Calculated properties

| Formula | Space group | Functional | Remark | Energy of mixing from YRu3Si2 and LaRu3Si2 in the P6/mmm structure [meV/atom] |
|---|---|---|---|---|
| LaYRu6Si4 (lanthanum yttrium ruthenium silicide) | #191 | PET-MAD-S 1.6 (machine-learned potential) | doubtful: the cell and its end members may not have kept one structure | 8.002 |